1. trigonal ScAg2InO4 [P-3m1, No. 164], (10-10) facet, 11.2 Å thick layer: HSE12s valence band maximum below the vacuum level 6.21 eV
2. monoclinic InGa2TeSe2 [Cm, No. 8], nanosheet, 1L nanosheet: r²SCAN+D3(BJ) (remark: doubtful) valence band maximum below the vacuum level 5.44 eV
3. tetragonal Nb6NiCu [I4/mmm, No. 139], (100) facet, 6.9 Å thick layer: DFT (PBEsol) work function φ 4.51 eV
4. VCu5Al2 [Pmmm], neutral Cu vacancy (next to 4 Al, 2 Cu and 2 V), 32-atom cell, from the pure elements: DFT (LDA) (remark: doubtful: it includes the strain energy of another functional's geometry) energy of formation 1.27 eV
5. trigonal RhNi3Se8 [P-3m1, No. 164]: r²SCAN+rVV10 E_form -0.38 eV/atom
6. MgV5Ru6, (001) thin film, ≈13-Å-thick layer, film plane {110} in the underlying cubic frame, outermost Ru exchanged for Os: DFT (PBEsol) work function φ 5.05 eV
7. tetragonal NaMnBi [P4/nmm, No. 129], neutral H_i defect, 24-site supercell: DFT (PBEsol) (remark: doubtful) total spin moment per cell 0.115 Bohr magnetons, largest on-site spin moment 3.840 Bohr magnetons
8. monoclinic MoVSe2Te2 [Pm, No. 6]: hybrid DFT (HSE06) total magnetic moment per atom 0.16 μB per atom
9. tetragonal CuMnTe2 [P-4m2, No. 115], Cd_Mn defect, x_Cd = 10%: PBEsol+DMFT maximum dynamically screened moment of a d shell in the paramagnetic state 4.105 Bohr magnetons, largest instantaneous d-shell magnetic moment 4.186 Bohr magnetons
10. rhombohedral Zn2In2S5 [R3m, No. 160], P_S defect (next to 1 Zn), 1 out of 20: DFT (LDA) (remark: doubtful: it includes the strain energy of another functional's geometry) substitution energy E_sub 2.19 eV
11. Mg7ScRh2Ag6 [I4mm]: DFT (r2SCAN) ρ_calc 6.373 g/cm3, ⟨dNN⟩ 2.793 Å, average distance between Sc and its 14 nearest neighbours 3.002 Å, average distance between Mg and its 14 nearest neighbours 3.019 Å
12. rhombohedral SrNiCuZn [R3m, No. 160], Pt_Ni defect, 1 out of 8: hybrid DFT (HSE06) density of electronic states g(E) within roughly 0.4 eV on either side of the Fermi level 0.366 states/eV per atom